First-principles data

| Formula | Case | Theory | Remark | Result |
|---|---|---|---|---|
| amorphous SiO2 with 4.1 Si-CH3 groups/nm² | surface Si atom (bonded to 3 O, and to F of the adsorbate; 1.5 Å below the adsorbate-free surface's top heavy atom) beside reacted atomic F (bonded to the surface, from which CH3 came loose), coverage 0.69 × 10¹⁴ cm⁻² | HSE06 ΔSCF on r2SCAN+rVV10 geometries | its lab check passed, but had no case like this; one small patch, and a learned potential made the glass; other products may be lower | Si 2p3/2 XPS binding energy referred to the vacuum level of the surface before adsorption and calibrated to a single measured peak 108.55 eV; ΔBE(Si 2p3/2) vs. the substrate peak 0.45 eV |
| H–Si(110) (one Si–H bond per top-layer atom) | Si atom (in C3H9Si; bonded to 3 C, and to Si of the surface) of the adsorbed product of the step Si-H* + SiMe3(NMe2) → Si-SiMe3* + HNMe2, coverage 0.80 × 10¹⁴ cm⁻² | r2SCAN ΔSCF on r2SCAN+rVV10 geometries | its lab check passed, but had no case like this; the product may have lower forms | Si 2p3/2 XPS binding energy referred to the vacuum level of the surface before adsorption and calibrated to a single measured peak 104.56 eV; ΔBE(Si 2p3/2) vs. the substrate peak 0.68 eV; Si 2p3/2 initial-state shift vs. the substrate line -0.31 eV; core-hole screening contribution to the Si 2p3/2 BE shift relative to the substrate signal 0.99 eV |